First-principles data

added magnesium atom in sp²-hybridized amorphous BN, charge state q = 0, arithmetic mean over cells / DFT (r2SCAN) (remark: not checked against measurements; the glass is a bond-switching model; may be too low, as a lower state was found) / barrier to migrate 10 Å from its lowest site 2.66 eV
an extra Cu atom in amorphous CaMgSi2O6, charge 0, mean over cells / r²SCAN+rVV10 on r²SCAN geometries (remark: not checked against measurements; a learned potential made the glass) / barrier to migrate 10 Å from its lowest site 1.29 eV
an extra Na atom in organosilicate glass (SiCOH) with one methyl group to each Si, charge 0, mean over cells / HSE06 on r²SCAN geometries (remark: not checked against measurements; the glass is a bond-switching model; charge or spin leaves the guest in some cells) / barrier to migrate 10 Å from its lowest site 0.61 eV
extra indium atom in fluorosilicate glass (SiOF) with F content of 7%, charge state q = +1, arithmetic mean over cells / PBEsol on r²SCAN geometries (remark: not checked against measurements; the glass is a bond-switching model) / barrier to migrate 10 Å from its lowest site 0.94 eV
additional Mg atom in organosilicate glass (SiCOH) with a 25% fraction of CH<sub>2</sub> bridging groups, charge state q = 0, arithmetic mean over cells / r²SCAN+rVV10 on r²SCAN geometries (remark: not checked against measurements; the glass is a bond-switching model; charge or spin leaves the guest in some cells; a lower path may be missing) / barrier to migrate 10 Å from its lowest site 2.35 eV
an extra Ga atom in phosphosilicate glass with one P to eight Si, charge +1, mean over cells / DFT (r2SCAN) (remark: not checked against measurements; the glass is a bond-switching model) / barrier to migrate 10 Å from its lowest site 1.12 eV
Na interstitial in a-Al<sub>2</sub>O<sub>3</sub>, charge state q = +1, arithmetic mean over cells / HSE06 on r²SCAN geometries (remark: not checked against measurements; a learned potential made the glass; a lower path may be missing) / barrier to migrate 10 Å from its lowest site 2.81 eV
Ag interstitial in a-Na<sub>2</sub>Si<sub>2</sub>O<sub>5</sub>, charge state q = 0, arithmetic mean over cells / DFT (r2SCAN) (remark: not checked against measurements; a learned potential made the glass) / barrier to migrate 10 Å from its lowest site 1.02 eV
Co-atom interstitial in amorphous SiCN:H film material with hydrogen concentration of 39 at.%, charge state q = 0, arithmetic mean over cells / r²SCAN+rVV10 on r²SCAN geometries (remark: not checked against measurements; the glass is a bond-switching model) / barrier to migrate 10 Å from its lowest site 1.88 eV
La interstitial in a-AlN, charge state q = +1, arithmetic mean over cells / DD-PBE0 on r²SCAN geometries (remark: not checked against measurements; a learned potential made the glass; a lower path may be missing) / barrier to migrate 10 Å from its lowest site 4.84 eV
Na interstitial in a-Al<sub>3</sub>O<sub>3</sub>N, charge state q = +1, arithmetic mean over cells / PBEsol on r²SCAN geometries (remark: not checked against measurements; a learned potential made the glass; a lower path may be missing) / barrier to migrate 10 Å from its lowest site 2.69 eV
In interstitial in a-SiO<sub>2</sub>, charge state q = +1, arithmetic mean over cells / PBEsol on r²SCAN geometries (remark: the same calculation in r2SCAN missed its lab check; a learned potential made the glass) / barrier to migrate 10 Å from its lowest site 0.76 eV